Calculations on MgTiN2 (space group #166) with r²SCAN yield a ρ of 4.27 g/cm³, a ΔE vs. competing phases of -120 meV per atom and an E_coh of 5.56 eV/atom.
Calculations on Li2Fe12P7 (space group P-6) with r²SCAN (remark: the magnetic order is undecided) yield a magnetic moment per atom of 0.00 μB/atom.
With r²SCAN+rVV10, we obtain for Cu2CdSiTe2S2 (space group #5) a magnetic moment per atom of 0.00 μB/atom.
With HSE, we obtain for ordered Mg0.5Zn0.5S (space group #115) a magnetic moment per atom of 0.00 μB/atom.